crystal, space group, system, functional, remark, result
Ge, Fd-3m, "interstitial Na at the 30° Shockley partial, Burgers vector 1/6⟨112⟩, line along ⟨110⟩, glide plane (111), core structure: glide set, with its core atoms paired along the line, one defect per 16.1 Å of line", dielectric-dependent r²SCAN hybrid on r²SCAN geometries, the same calculation in r2SCAN missed its lab check in Si; an electronic state is unsure, "Eb to the dislocation (q = +1, Eb > 0 attractive) 1.33 eV"
Nb, Im-3m, "interstitial niobium atom at the 1/2⟨111⟩ screw dislocation, 1/2⟨111⟩ dislocation, line along ⟨111⟩, one defect every 8.5 Å along the dislocation", RPBE on PBEsol geometries, the same calculation in r2SCAN missed its lab check in other metals; may not be converged with the cell's size, "segregation energy to the dislocation, sign chosen so that positive means attraction 0.47 eV"
GaAs, F-43m, "beryllium interstitial at the Ga-core 30-degree Shockley partial, Burgers vector 1/6⟨112⟩, line along ⟨110⟩, glide plane (111), core structure: glide set, with its core atoms paired along the line, one defect per 16.0 Å of line", HSE06 on r²SCAN geometries, "the same calculation in r2SCAN missed its lab check in Si; the core shifts or is rebuilt, so it depends on the defects' spacing; includes the potential of a charged line, which depends on the cell", "dislocation binding energy for a Fermi level 0.42 eV above the valence band maximum, positive if attractive 1.43 eV; dislocation binding energy for a Fermi level 1.27 eV above the valence band maximum, positive if attractive 1.47 eV"
AlN, P63mc, "In on Al's site at the perfect basal screw dislocation, Burgers vector 1/3⟨11-20⟩, line along ⟨11-20⟩, core structure: shuffle set, in the middle of a six-membered ring, one defect per 12.4 Å of line", dielectric-dependent r²SCAN hybrid on r²SCAN geometries, the same calculation in r2SCAN missed its lab check in Si, "Eb to the dislocation (q = 0, Eb > 0 attractive) 1.09 eV"
Si, Fd-3m, "Ir on Si's site at the 90° Shockley partial, Burgers vector 1/6⟨112⟩, line along ⟨110⟩, glide plane (111), core structure: glide set, with the single-period reconstruction, one defect per 15.4 Å of line", r2SCAN meta-GGA, this method missed its lab check, "dislocation binding energy for a Fermi level 0.08 eV above the valence band maximum, positive if attractive 0.57 eV; dislocation binding energy for a Fermi level 0.59 eV above the valence band maximum, positive if attractive 1.32 eV"
W, Im-3m, "Au on W's site at the ⟨100⟩ edge dislocation, Burgers vector ⟨100⟩, line along ⟨011⟩, glide plane (011), one defect per 8.9 Å of line", DFT (PBEsol), the same calculation in r2SCAN missed its lab check, "segregation energy to the dislocation, sign chosen so that positive means attraction 1.95 eV"
Al, Fm-3m, "Ir on Al's site at the 1/2⟨110⟩ 60° dislocation, Burgers vector 1/2⟨110⟩, line along ⟨110⟩, glide plane (111), one defect per 8.5 Å of line", RPBE on PBEsol geometries, the same calculation in r2SCAN missed its lab check, "segregation energy to the dislocation, sign chosen so that positive means attraction 0.31 eV"
SiC, P6_3mc, "interstitial helium at the basal 90° Shockley partial with an silicon core, 4H polytype, Burgers vector 1/3⟨1-100⟩, line along ⟨11-20⟩, glide plane (0001), core structure: glide set, with the double-period reconstruction, one defect per 12.3 Å of line", r2SCAN meta-GGA, this method missed its lab check in Si, "dislocation binding energy for a Fermi level 0.48 eV above the valence band maximum, positive if attractive 0.59 eV; dislocation binding energy for a Fermi level 2.4 eV above the valence band maximum, positive if attractive 0.59 eV"
Au, Fm-3m, "interstitial S at the 1/2⟨110⟩ 60° dislocation, Burgers vector 1/2⟨110⟩, line along ⟨110⟩, glide plane (111), one defect per 8.7 Å of line", RPBE on PBEsol geometries, the same calculation in r2SCAN missed its lab check in other metals, "segregation energy to the dislocation, sign chosen so that positive means attraction 1.26 eV"
AlSb, F-43m, "S on Sb's site at the Al core of the 30° Shockley partial, Burgers vector 1/6⟨112⟩, line along ⟨110⟩, glide plane (111), core structure: glide set, with its core atoms paired along the line, one defect per 17.5 Å of line", dielectric-dependent r²SCAN hybrid on r²SCAN geometries, "the same calculation in r2SCAN missed its lab check in Si; includes the potential of a charged line, which depends on the cell", "Eb to the dislocation (q = +1, Eb > 0 attractive) 0.62 eV"
Pt, Fm-3m, "Hf solute substituting for Pt at the 60° dislocation with Burgers vector 1/2⟨110⟩, dislocation with b = 1/2⟨110⟩ lying along ⟨110⟩ in the (111) slip plane, defect–image distance 8.3 Å along the line", r²SCAN on PBEsol geometries, this method missed its lab check in other metals, "segregation energy to the dislocation, sign chosen so that positive means attraction 0.20 eV"
GaSb, F-43m, "Zn substituting for Ga at the Ga core of a 30° Shockley partial, Burgers vector 1/6⟨112⟩, line along ⟨110⟩, glide plane (111), core structure: glide set, with its core atoms paired along the line, one defect per 17.3 Å of line", r2SCAN meta-GGA, "this method missed its lab check in Si; includes the potential of a charged line, which depends on the cell", "dislocation binding energy for a Fermi level 0.09 eV above the valence band maximum, positive if attractive 0.00 eV; dislocation binding energy for a Fermi level 0.36 eV above the valence band maximum, positive if attractive 0.00 eV"